Relaxed structures from a DFT study of P on N's site at the threading screw (c-type) dislocation in AlN (P63mc)

They can include metastable forms and reference structures, such as a clean host or a free molecule. Learned potentials proposed many of the starting structures, and made any amorphous part.

The defect in the dipole's cell (Al336N335P, charge +1, net moment 1 μB), relaxed in r2SCAN:
672
Lattice="17.0646 -18.8737 2.4891 20.2065 18.8737 -2.4891 0 0 9.9566" pbc="T T T"
N 26.65 11.689 -1.416
N 17.382 11.676 -1.307
N 15.834 14.352 -1.26
N 20.469 11.689 -1.191
N 23.561 11.696 -1.23
N 18.922 14.398 -1.062
Al 14.234 9.883 -1.011
N 22.018 14.402 -1.028
Al 26.672 9.889 -0.876
Al 15.802 7.219 -0.824
Al 25.111 7.199 -0.762
Al 17.357 9.878 -0.755
Al 15.802 12.542 -0.794
N 20.457 17.103 -0.76
Al 18.901 7.187 -0.652
Al 23.565 9.891 -0.691
Al 25.126 12.583 -0.669
Al 17.344 4.502 -0.568
Al 23.559 4.498 -0.554
Al 22.007 7.19 -0.633
Al 20.46 9.883 -0.649
Al 18.913 12.574 -0.598
Al 22.019 12.582 -0.56
Al 20.449 4.496 -0.487
Al 17.357 15.255 -0.456
Al 20.469 15.271 -0.357
N 34.342 1.795 -0.204
N 4.907 4.508 -0.099
Al 1.799 0.884 0.115
Al 4.897 0.887 0.103
N 7.976 4.621 0.1
Al 14.113 -0.921 0.189
Al 26.509 -0.903 0.174
Al 35.953 0.876 0.179
N 31.175 1.857 0.24
N 9.333 2.081 0.177
N 32.83 4.516 0.243
Al 7.941 0.932 0.255
Al 32.796 0.879 0.377
N 9.596 7.215 0.404
Al 15.766 -3.579 0.483
Al 25.069 -3.594 0.489
Al 6.451 3.6 0.488
N 11.069 -4.499 0.6
N 11.157 4.51 0.587
N 11.157 9.906 0.551
N 29.79 -4.525 0.709
Al 29.557 -1.286 0.661
Al 11.063 1.506 0.673
N 29.716 4.54 0.675
Al 12.667 -3.525 0.821
Al 7.976 6.354 0.81
N 12.708 7.211 0.762
Al 26.592 -6.361 0.895
Al 28.085 -3.799 0.912
Al 9.446 3.778 0.885
N 28.185 7.21 0.871
N 14.26 9.905 0.891
N 12.872 1.965 1.032
Al 31.313 3.608 0.964
N 26.635 9.887 1.024
N 7.985 -4.48 1.06
N 28.106 1.909 1.128
N 26.599 4.54 1.1
N 14.279 4.557 1.091
N 15.816 7.212 1.077
N 25.074 7.207 1.136
N 17.368 9.892 1.143
N 15.827 12.585 1.099
Al 11.135 -6.28 1.179
N 9.569 -1.728 1.228
Al 11.116 6.308 1.168
N 18.901 7.18 1.247
N 23.543 9.902 1.209
N 25.097 12.601 1.233
Al 9.575 -8.983 1.32
Al 29.744 -6.308 1.298
N 31.341 -1.866 1.264
N 17.343 4.474 1.332
N 23.528 4.49 1.346
Al 29.778 6.317 1.278
N 21.991 7.189 1.267
Al 12.673 9.001 1.324
N 20.455 9.892 1.251
N 18.92 12.597 1.301
N 22.007 12.602 1.34
N 4.91 -4.472 1.357
Al 29.649 0.965 1.396
N 20.437 4.474 1.414
N 17.387 15.297 1.438
Al 9.571 -3.61 1.514
N 6.435 -1.769 1.537
N 25.055 1.804 1.5
Al 28.192 3.697 1.534
Al 28.223 8.998 1.464
Al 14.231 11.689 1.491
N 20.47 15.301 1.541
Al 8.022 -6.293 1.554
N 15.766 1.749 1.566
N 18.875 1.769 1.647
N 21.978 1.775 1.64
Al 12.702 3.684 1.555
Al 14.235 6.345 1.574
Al 26.652 6.333 1.624
Al 15.79 9.003 1.628
Al 31.31 -3.637 1.696
N 3.356 -1.768 1.687
N 34.402 -1.766 1.692
Al 25.106 8.996 1.713
Al 26.659 11.66 1.668
Al 17.334 6.294 1.807
Al 23.549 6.303 1.84
Al 18.901 8.981 1.803
Al 22.006 8.989 1.832
Al 17.359 11.671 1.769
Al 23.565 11.685 1.85
Al 15.814 14.346 1.79
Al 6.477 -3.604 1.924
N 20.411 -0.923 1.949
Al 15.769 3.606 1.904
Al 25.093 3.632 1.91
Al 20.444 6.291 1.899
Al 20.462 11.678 1.886
N 17.296 -0.93 1.973
N 23.495 -0.921 1.954
N 26.484 -0.854 2.026
N 1.788 0.925 2.016
N 4.897 0.934 2.009
Al 18.919 14.364 2.015
Al 22.022 14.374 2.049
Al 3.37 -3.599 2.093
N 14.091 -0.976 2.108
N 7.946 0.949 2.121
N 35.932 0.925 2.077
Al 26.59 0.978 2.13
Al 18.88 3.6 2.056
Al 21.989 3.604 2.058
N 18.867 -3.613 2.241
N 21.981 -3.611 2.249
Al 7.886 -0.879 2.231
Al 10.671 -0.702 2.21
Al 14.135 0.947 2.178
N 18.857 -14.38 2.349
Al 32.793 -0.971 2.349
Al 17.311 0.91 2.318
Al 20.424 0.911 2.337
Al 23.529 0.923 2.298
N 32.757 0.927 2.274
Al 20.482 17.065 2.314
N 20.425 -6.297 2.426
N 15.751 -3.618 2.379
N 25.095 -3.601 2.393
Al 1.809 -0.909 2.402
Al 4.901 -0.907 2.35
Al 35.968 -0.916 2.422
N 10.978 1.015 2.441
N 6.468 3.627 2.394
N 15.731 -14.386 2.454
N 17.306 -11.695 2.525
N 20.419 -11.681 2.49
N 18.868 -8.993 2.518
N 21.976 -8.977 2.55
N 17.315 -6.302 2.484
N 23.542 -6.297 2.523
N 23.517 -11.644 2.607
N 15.762 -9.005 2.634
Al 18.859 -1.782 2.642
Al 21.956 -1.778 2.642
N 14.196 -11.68 2.706
N 25.097 -8.99 2.735
N 14.208 -6.338 2.687
N 12.638 -3.679 2.726
Al 15.736 -1.768 2.715
Al 25.016 -1.755 2.721
Al 28.018 -1.79 2.661
Al 3.349 1.783 2.693
N 9.549 3.707 2.744
N 8.021 6.335 2.71
N 26.644 -6.312 2.796
N 28.171 -3.662 2.787
Al 6.433 1.791 2.783
Al 17.311 -15.299 2.902
Al 20.416 -15.295 2.87
N 12.645 -8.989 2.889
Al 20.422 -4.479 2.892
Al 34.385 1.752 2.855
N 31.259 3.618 2.861
Al 18.87 -12.6 3.044
N 11.084 -11.667 3.007
Al 17.324 -4.481 2.954
Al 23.524 -4.476 2.969
Al 4.902 4.487 2.976
Al 14.202 -15.302 3.083
Al 21.965 -12.586 3.085
Al 17.328 -9.902 3.148
Al 20.421 -9.888 3.107
Al 18.876 -7.186 3.063
Al 21.97 -7.175 3.087
N 11.088 -6.299 3.08
Al 9.489 1.861 3.05
N 11.157 6.287 3.068
Al 15.768 -12.601 3.151
Al 23.509 -9.868 3.222
N 9.538 -8.982 3.218
Al 15.788 -7.207 3.19
N 29.786 -6.25 3.201
Al 14.242 -4.537 3.17
Al 7.973 4.53 3.231
N 29.739 6.304 3.18
N 12.71 8.983 3.224
Al 14.228 -9.891 3.332
Al 25.062 -7.194 3.272
Al 26.598 -4.499 3.251
Al 12.725 -1.956 3.312
Al 32.875 4.499 3.298
Al 12.672 -12.577 3.402
N 9.429 -3.717 3.383
N 29.586 0.959 3.393
Al 31.332 1.847 3.358
N 28.138 3.678 3.429
N 28.195 8.994 3.364
N 14.275 11.684 3.389
Al 26.632 -9.87 3.476
Al 12.681 -7.198 3.478
N 7.962 -6.323 3.454
N 12.668 3.53 3.452
N 14.249 6.278 3.468
N 26.624 6.32 3.525
Al 9.563 7.199 3.474
N 15.812 8.98 3.526
Al 11.126 -9.883 3.627
Al 28.189 -7.174 3.591
N 31.375 -3.539 3.605
N 25.089 8.994 3.613
Al 11.124 9.894 3.629
N 26.642 11.674 3.568
Al 11.104 -4.51 3.666
Al 11.072 4.503 3.685
N 17.349 6.27 3.706
N 23.538 6.285 3.742
N 18.914 8.972 3.702
N 22.005 8.984 3.733
N 17.385 11.671 3.665
N 23.56 11.699 3.75
N 15.864 14.364 3.678
Al 9.571 -7.201 3.839
Al 29.723 -4.453 3.777
N 6.436 -3.57 3.834
N 10.966 -1.362 3.802
N 15.785 3.564 3.795
N 25.071 3.599 3.817
Al 29.763 4.528 3.763
N 20.448 6.273 3.799
N 20.471 11.686 3.787
Al 12.662 7.194 3.851
Al 28.218 7.21 3.946
N 18.936 14.386 3.916
N 3.35 -3.569 3.992
N 26.552 0.937 4.007
N 18.885 3.573 3.954
N 21.984 3.576 3.958
Al 14.23 9.882 3.969
N 22.026 14.402 3.95
N 7.907 -0.86 4.077
N 14.124 0.867 4.092
Al 28.052 1.967 4.136
Al 14.197 4.489 4.145
Al 26.666 9.882 4.107
Al 7.975 -4.588 4.177
Al 9.291 -2.048 4.208
N 4.888 -0.872 4.249
N 17.308 0.877 4.211
N 20.426 0.88 4.236
N 23.524 0.886 4.201
Al 12.456 1.766 4.247
Al 26.63 4.564 4.195
Al 15.777 7.189 4.154
Al 25.097 7.213 4.219
Al 17.35 9.87 4.22
Al 15.814 12.549 4.17
N 20.494 17.101 4.216
N 1.811 -0.875 4.3
N 32.944 -0.864 4.265
N 36.003 -0.872 4.314
Al 18.889 7.182 4.324
Al 21.997 7.194 4.347
Al 20.456 9.88 4.33
Al 23.56 9.895 4.288
Al 25.126 12.585 4.31
Al 4.912 -4.499 4.436
P 29.641 -0.471 4.442
Al 17.314 4.492 4.408
Al 23.539 4.511 4.427
Al 18.916 12.566 4.381
Al 22.02 12.582 4.419
N 18.891 -1.812 4.541
N 22.002 -1.808 4.544
N 28.282 -1.456 4.493
Al 20.433 4.496 4.491
Al 17.383 15.244 4.522
Al 31.467 -1.877 4.576
N 15.805 -1.825 4.61
N 25.13 -1.794 4.622
N 3.371 1.81 4.593
Al 15.706 1.803 4.587
Al 25.07 1.844 4.614
Al 20.481 15.268 4.619
Al 6.441 -1.803 4.675
Al 34.468 -1.821 4.743
N 6.513 1.813 4.684
Al 18.861 1.807 4.717
Al 21.978 1.811 4.718
N 17.301 -15.268 4.802
N 20.418 -15.262 4.77
N 20.443 -4.499 4.793
Al 3.363 -1.806 4.772
N 34.399 1.815 4.757
N 18.869 -12.582 4.944
N 17.331 -4.51 4.854
N 23.573 -4.493 4.873
N 9.694 1.863 4.907
N 4.93 4.499 4.879
N 14.177 -15.28 4.979
N 21.981 -12.569 4.986
N 17.323 -9.904 5.048
N 20.432 -9.884 5.009
N 18.882 -7.198 4.964
N 21.995 -7.184 4.988
Al 17.346 -0.882 5.045
Al 20.439 -0.882 5.028
Al 23.543 -0.868 5.042
Al 26.653 -0.795 5.023
N 15.751 -12.588 5.051
N 23.54 -9.871 5.121
N 15.785 -7.235 5.09
N 14.268 -4.617 5.066
N 12.915 -2.076 5.145
Al 1.816 0.886 5.093
Al 4.933 0.884 5.092
N 8.052 4.52 5.121
Al 17.304 -17.096 5.213
N 14.204 -9.893 5.232
N 25.108 -7.194 5.169
N 26.699 -4.489 5.155
Al 14.308 -0.926 5.216
Al 8.127 0.927 5.185
Al 35.982 0.88 5.155
N 31.357 1.954 5.214
N 32.866 4.552 5.196
N 12.64 -12.573 5.298
Al 18.887 -3.579 5.319
Al 21.99 -3.577 5.324
Al 18.867 -14.398 5.426
N 26.669 -9.877 5.375
N 12.651 -7.208 5.38
Al 15.792 -3.595 5.445
Al 32.898 0.903 5.356
N 9.607 7.198 5.371
Al 15.761 -14.404 5.529
N 11.093 -9.889 5.527
N 28.24 -7.182 5.492
Al 20.43 -6.277 5.505
Al 25.092 -3.561 5.479
Al 6.474 3.583 5.482
N 11.156 9.884 5.527
Al 17.325 -11.703 5.602
Al 20.42 -11.688 5.568
Al 18.878 -8.989 5.595
Al 21.971 -8.975 5.63
Al 17.337 -6.289 5.558
Al 23.531 -6.275 5.604
N 11.091 -4.502 5.565
N 11.176 4.505 5.578
Al 23.508 -11.668 5.694
Al 15.791 -9.01 5.715
N 9.542 -7.198 5.739
N 29.829 -4.464 5.686
Al 11.189 -1.495 5.65
N 29.734 4.518 5.664
N 12.705 7.193 5.747
Al 14.227 -11.689 5.781
Al 25.075 -8.987 5.811
Al 14.269 -6.349 5.782
Al 9.577 3.533 5.805
Al 8.014 6.296 5.78
N 28.188 7.211 5.846
Al 26.628 -6.306 5.86
Al 12.802 -3.771 5.854
N 14.264 9.879 5.867
Al 12.68 -8.994 5.968
Al 28.184 -3.703 5.963
N 9.379 -1.956 6.019
Al 29.766 1.355 6.017
N 28.054 1.943 5.988
Al 31.391 3.691 5.964
N 14.267 4.487 6.027
N 15.811 7.186 6.049
N 26.647 9.905 6.006
Al 11.125 -11.676 6.09
Al 11.133 -6.299 6.145
N 7.972 -4.547 6.081
N 26.606 4.545 6.095
N 25.081 7.21 6.118
N 17.377 9.865 6.119
N 15.862 12.521 6.068
N 12.682 1.739 6.19
Al 11.113 6.286 6.158
N 18.906 7.172 6.225
N 21.998 7.182 6.247
N 20.461 9.887 6.23
N 23.549 9.905 6.188
N 25.11 12.611 6.209
Al 9.577 -8.988 6.297
Al 29.752 -6.29 6.275
N 4.911 -4.467 6.335
N 17.345 4.474 6.31
N 23.545 4.471 6.329
Al 29.778 6.315 6.256
Al 12.675 8.984 6.302
N 18.929 12.586 6.282
N 22.015 12.603 6.319
N 20.447 4.469 6.392
Al 28.229 9.003 6.443
N 17.398 15.279 6.426
Al 9.55 -3.674 6.54
N 31.499 -1.793 6.467
N 25.121 1.74 6.522
N 15.815 1.775 6.491
Al 12.679 3.619 6.482
Al 28.184 3.688 6.543
Al 14.23 6.298 6.528
Al 14.247 11.659 6.466
N 20.481 15.3 6.518
Al 8.017 -6.335 6.557
N 34.511 -1.788 6.646
N 6.486 -1.741 6.571
N 18.896 1.769 6.618
N 22.003 1.764 6.62
Al 26.656 6.337 6.613
Al 15.792 8.981 6.601
Al 26.683 11.691 6.646
Al 31.375 -3.654 6.702
N 3.379 -1.764 6.673
Al 25.114 9.004 6.693
Al 17.379 11.636 6.75
Al 17.338 6.291 6.785
Al 23.559 6.294 6.819
Al 18.909 8.97 6.782
Al 22.014 8.986 6.81
Al 23.576 11.69 6.827
Al 15.878 14.249 6.8
Al 6.484 -3.599 6.904
N 20.451 -0.926 6.928
N 23.582 -0.938 6.937
Al 15.776 3.609 6.882
Al 25.115 3.601 6.898
Al 20.451 6.286 6.878
Al 20.473 11.674 6.865
N 26.827 -1.039 6.973
N 17.347 -0.93 6.95
N 1.812 0.926 6.995
N 4.94 0.936 6.987
Al 18.888 3.599 7.031
Al 22 3.596 7.038
Al 18.936 14.358 6.995
Al 22.035 14.376 7.028
N 17.311 -17.064 7.114
Al 3.378 -3.597 7.075
N 14.304 -0.938 7.08
Al 26.711 0.891 7.123
N 35.963 0.924 7.06
N 8.15 0.983 7.106
N 18.885 -3.614 7.22
N 22 -3.617 7.223
Al 8.12 -0.94 7.176
Al 11.568 0.727 7.174
Al 14.359 0.889 7.188
N 32.855 0.921 7.239
N 18.87 -14.38 7.327
Al 4.942 -0.904 7.333
Al 30.312 -0.679 7.328
Al 17.351 0.911 7.292
Al 20.445 0.909 7.315
Al 23.558 0.905 7.286
Al 20.49 17.061 7.298
N 15.75 -14.376 7.43
N 20.433 -6.301 7.405
N 15.775 -3.622 7.35
N 25.12 -3.637 7.372
N 11.278 -0.99 7.409
Al 1.836 -0.908 7.384
Al 33.046 -0.929 7.37
Al 36.029 -0.918 7.407
N 6.489 3.622 7.377
N 17.314 -11.692 7.503
N 20.429 -11.686 7.469
N 18.873 -8.995 7.496
N 21.984 -8.989 7.529
N 17.324 -6.306 7.459
N 23.547 -6.305 7.503
N 23.54 -11.678 7.59
N 15.768 -9.001 7.614
Al 18.892 -1.783 7.624
Al 21.999 -1.785 7.618
N 14.206 -11.668 7.681
N 25.098 -9.008 7.707
N 26.65 -6.354 7.746
N 14.224 -6.327 7.681
N 12.697 -3.695 7.713
Al 15.812 -1.785 7.736
Al 25.135 -1.785 7.674
Al 3.374 1.784 7.667
Al 6.504 1.772 7.718
N 9.605 3.687 7.711
N 8.033 6.341 7.672
Al 20.431 -15.295 7.847
N 28.212 -3.753 7.8
N 29.807 1.023 7.815
Al 34.421 1.773 7.848
Al 17.325 -15.296 7.88
N 12.647 -8.984 7.868
Al 17.338 -4.487 7.929
Al 20.434 -4.481 7.871
N 31.32 3.655 7.852
Al 18.877 -12.599 8.023
N 11.089 -11.666 7.99
Al 18.882 -7.189 8.042
N 11.092 -6.275 8.046
Al 23.531 -4.483 7.956
Al 12.758 -1.848 8.013
Al 4.913 4.479 7.958
Al 14.227 -15.286 8.051
Al 15.776 -12.594 8.129
Al 21.975 -12.597 8.067
Al 17.333 -9.9 8.128
Al 20.426 -9.893 8.087
Al 21.975 -7.184 8.067
N 11.161 6.305 8.06
Al 23.518 -9.892 8.198
N 9.542 -8.968 8.197
Al 15.797 -7.204 8.177
Al 25.064 -7.216 8.245
N 29.79 -6.309 8.172
Al 26.588 -4.57 8.238
Al 14.272 -4.522 8.197
Al 8 4.54 8.16
N 29.738 6.293 8.152
N 12.713 8.989 8.202
Al 14.233 -9.883 8.312
Al 28.162 -2.009 8.313
Al 31.342 1.864 8.3
Al 9.516 1.963 8.299
Al 32.905 4.516 8.304
N 28.197 8.989 8.341
Al 12.69 -12.556 8.381
N 9.582 -3.516 8.437
N 28.187 3.556 8.436
N 12.82 3.727 8.353
N 14.289 6.332 8.429
N 14.273 11.674 8.368
Al 26.632 -9.891 8.452
Al 12.684 -7.189 8.451
N 8.002 -6.266 8.451
N 31.478 -3.78 8.548
N 26.643 6.287 8.508
Al 9.564 7.198 8.457
N 15.824 8.996 8.502
Al 11.127 -9.877 8.609
Al 28.187 -7.202 8.575
Al 11.143 4.514 8.643
N 25.098 8.988 8.59
Al 11.121 9.882 8.607
Al 11.177 -4.492 8.663
Al 29.781 4.513 8.739
N 17.362 6.279 8.687
N 23.549 6.274 8.718
N 18.919 8.975 8.682
N 22.009 8.982 8.71
Al 9.588 -7.184 8.829
Al 29.795 -4.541 8.786
N 6.466 -3.556 8.794
N 29.9 -1.546 8.781
N 11.278 1.379 8.775
N 15.816 3.578 8.792
N 25.096 3.565 8.79
N 20.457 6.272 8.777
Al 12.679 7.206 8.817
N 18.905 3.573 8.93
N 21.998 3.572 8.935
Al 28.224 7.202 8.928
N 3.368 -3.568 8.973
N 26.675 0.815 9.019
N 14.338 0.87 9.036
Al 8.057 -4.48 9.134
N 8.128 -0.859 9.09
Al 14.278 4.594 9.143
Al 9.8 -1.757 9.245
N 4.942 -0.871 9.226
N 32.95 -0.903 9.227
N 17.361 0.877 9.191
N 20.446 0.879 9.214
N 23.548 0.874 9.178
Al 28.301 1.776 9.159
Al 12.956 2.057 9.176
Al 26.668 4.508 9.166
N 1.824 -0.878 9.282
N 36.001 -0.883 9.304
Al 4.943 -4.488 9.411
Al 31.552 -2.094 9.373
N 18.857 -1.812 9.523
N 21.962 -1.817 9.514
Al 6.547 -1.796 9.59
N 15.723 -1.81 9.638
N 25.032 -1.836 9.562
N 3.345 1.811 9.566
N 6.437 1.829 9.614
Al 15.811 1.809 9.627
Al 25.131 1.808 9.563
N 20.43 -15.262 9.747
Al 3.394 -1.804 9.743
Al 18.895 1.809 9.703
Al 22 1.809 9.696
N 17.312 -15.265 9.78
N 17.304 -4.502 9.832
N 20.424 -4.501 9.772
Al 34.467 -1.833 9.756
N 18.87 -12.58 9.923
N 18.869 -7.195 9.943
N 23.538 -4.511 9.856
N 12.541 -1.856 9.87
N 14.196 -15.268 9.953
N 15.755 -12.581 10.03
N 21.983 -12.577 9.966
N 17.316 -9.894 10.028
N 20.426 -9.887 9.987
N 21.981 -7.192 9.966
Al 17.305 -0.88 10.035
Al 20.413 -0.884 10.005
Al 23.496 -0.883 10.007
N 23.531 -9.883 10.096
N 15.76 -7.203 10.074
N 25.081 -7.236 10.144
N 26.594 -4.639 10.117
N 14.187 -4.516 10.088
N 27.872 -2.112 10.14
Al 17.324 -17.092 10.192
N 14.202 -9.883 10.211
N 12.652 -12.563 10.28
N 12.636 -7.197 10.349
Al 18.868 -3.579 10.297
Al 21.97 -3.58 10.304
Al 18.875 -14.396 10.404
N 26.664 -9.885 10.355
Al 15.773 -14.396 10.508
Al 20.422 -11.691 10.546
N 11.091 -9.886 10.506
N 28.224 -7.206 10.479
Al 17.325 -6.28 10.541
Al 20.421 -6.278 10.483
Al 17.326 -11.696 10.581
Al 18.874 -8.986 10.574
Al 21.967 -8.98 10.606
Al 23.52 -6.288 10.577
Al 23.512 -11.675 10.664
Al 15.781 -8.99 10.693
N 9.544 -7.189 10.726
Al 14.233 -11.678 10.764
Al 25.063 -9.007 10.79
Al 14.227 -6.294 10.753
Al 12.677 -8.983 10.946
Al 11.124 -11.677 11.065
N 17.288 -17.069 12.093
